Simulation summary

crystal	space group	case	theory	remark	result
Rb₂BiMg₃F₁₂	R3̄m, No. 166	-	r2SCAN	-	energy above hull 82 meV/atom; cohesive energy 4.26 eV/atom; density 3.89 g/cm³; formation energy with spin-orbit coupling -3.146 eV/atom
Ti₃RhIr₂	P4/mmm, No. 123	iridium-193 Mössbauer spectra	r2SCAN	-	quadrupole splitting (Ir) 0.61 mm/s; field gradient Vzz (Ir) 3.98 ×10²¹ V/m²; field gradient's asymmetry (Ir) 0.00
Y₃Au₄Ge₂Si₂	Immm, No. 71	gold-197 Mössbauer spectra	r2SCAN	-	quadrupole splitting (Au) -1.07 mm/s; field gradient Vzz (Au) -9.74 ×10²¹ V/m²; field gradient's asymmetry (Au) 0.48
V₂RuIr	Cmcm, No. 63	-	r2SCAN + SOC	-	magnetic anisotropy constant 0.14 MJ/m³; magnetic anisotropy energy 0.023 meV per magnetic atom
AsTe	P3̄m1, No. 164	free holes	r2SCAN + SOC	The undoped crystal's own electrons and holes change the coefficient by 10 μV/K or more up to 10¹⁹ per cm³ at 300 K, up to 10²⁰ at 600 K and up to 10²⁰ at 900 K, and the second set's often at heavier doping and lower temperature too. Those values, of which some even have their sign reversed, hang on the overlap, and on giving electrons and holes the same relaxation time. r2SCAN can close a real gap	highest power factor over relaxation time (300 K) 9.1 ×10¹⁰ W/(m K² s); highest power factor over relaxation time (600 K) 9.5 ×10¹⁰ W/(m K² s)
Mg4Zr3	I4/mmm	-	r2SCAN	-	lowest plasmon 12.73 eV; width of hyperbolic range 0.00 eV
TlCrTe₂	P3̄m1, No. 164	-	r2SCAN + SOC	-	orbital moments (spins along c, Tl) 0.014 μB; orbital moments (spins along c, Cr) 0.023 μB; orbital moments (spins along c, Te) 0.019 μB; orbital moments (spins along a, Cr) 0.017 μB; orbital moments (spins along a, Te) 0.016 μB
Fe₂NiIr	I4/mmm, No. 139	-	r2SCAN	-	field gradient Vzz (Ni) -0.10 ×10²¹ V/m²; quadrupole coupling size (Ni) 0.391 MHz; highest NQR line (Ni) 0.196 MHz
Ag₃OsBr₂F₆	C2/m, No. 12	-	r2SCAN	-	field gradient Vzz (Os) 4.86 ×10²¹ V/m²; field gradient's asymmetry (Os) 0.86; quadrupole coupling size (Os) 101 MHz; highest NQR line (Os) 56.4 MHz
Ge₃Si₁₃	P1, No. 1	-	r2SCAN	-	hole polaron mass 0.29 m_e
MgIn₂F₄	C2/c, No. 15	-	r2SCAN	-	electron Frohlich coupling 2.92; electron polaron binding 101 meV; electron polaron mass 1.3 m_e; hole polaron mass 1.8 m_e
Ni3Cr2V(PO4)6	R3	-	HSE06	-	calculated band gap 0.56 eV